Calculated properties

an adlayer of Cp on Mo(321), 1.67 nm² cell by rev-vdW-DF2 (remark: not checked against measurements; a forced packing, past saturation) → mean formation energy per adsorbate (4.8 per nm², against CH4(g) and H2(g)) 4.54 eV, mean formation energy per adsorbate (5.4 per nm², against CH4(g) and H2(g)) 5.04 eV
atomic Ti adlayer on Si-terminated C54-TiSi₂(111), simulation cell of 1.36 nm² in the surface plane by r2SCAN+rVV10//rev-vdW-DF2 (remark: not checked against measurements; the surface itself rearranges; at best metastable in rev-vdW-DF2; lies above a mixture of thinner and denser layers in rev-vdW-DF2; may be far too high, as forms that rebuild the surface were set aside) → mean formation energy per adsorbate (8.8 per nm², against Ti(s)) -0.06 eV
CH₃O adsorbed on Ru(10-11), simulation cell of 0.93 nm² in the surface plane by r2SCAN+rVV10//rev-vdW-DF2 (remark: the surface itself rearranges) → mean formation energy per adsorbate (13.0 per nm², against CH4(g), H2O(g) and H2(g)) 1.36 eV
OH adsorbed on Rh(211), simulation cell of 1.07 nm² in the surface plane by RPBE//rev-vdW-DF2 → mean formation energy per adsorbate (0.9 per nm², against H2O(g) and H2(g)) -0.20 eV, mean formation energy per adsorbate (3.7 per nm², against H2O(g) and H2(g)) -0.05 eV, mean formation energy per adsorbate (5.6 per nm², against H2O(g) and H2(g)) 0.09 eV, mean formation energy per adsorbate (7.5 per nm², against H2O(g) and H2(g)) 0.17 eV, mean formation energy per adsorbate (11.2 per nm², against H2O(g) and H2(g)) 0.28 eV, mean formation energy per adsorbate (15.0 per nm², against H2O(g) and H2(g)) 0.51 eV
Cl adatom layer on CoAl(110) terminated by both Al and Co atoms, simulation cell of 0.91 nm² in the surface plane by r2SCAN+rVV10//rev-vdW-DF2 (remark: not checked against measurements; the energy of spin polarization is rev-vdW-DF2's; the slab's lower magnetic state isn't used) → mean formation energy per adsorbate (9.9 per nm², against Cl2(g)) -2.12 eV
Cl adatom layer on NiSi(111) terminated by both Ni and Si atoms, simulation cell of 1.16 nm² in the surface plane by r2SCAN+rVV10//rev-vdW-DF2 (remark: not checked against measurements; the surface itself rearranges) → mean formation energy per adsorbate (11.2 per nm², against Cl2(g)) -1.71 eV
adlayer of MoCp on Si-terminated tetragonal MoSi2(112), simulation cell of 1.65 nm² in the surface plane by rev-vdW-DF2 (remark: not checked against measurements) → mean formation energy per adsorbate (0.6 per nm², against Mo(s), CH4(g) and H2(g)) 3.40 eV, mean formation energy per adsorbate (1.2 per nm², against Mo(s), CH4(g) and H2(g)) 3.33 eV, mean formation energy per adsorbate (1.8 per nm², against Mo(s), CH4(g) and H2(g)) 3.39 eV, mean formation energy per adsorbate (2.4 per nm², against Mo(s), CH4(g) and H2(g)) 3.42 eV, mean formation energy per adsorbate (3.0 per nm², against Mo(s), CH4(g) and H2(g)) 3.67 eV, mean formation energy per adsorbate (3.6 per nm², against Mo(s), CH4(g) and H2(g)) 3.92 eV